DFT results

Li2Zr7N10 [C2/m] | r2SCAN | average volume per atom: 12.6 Å3/atom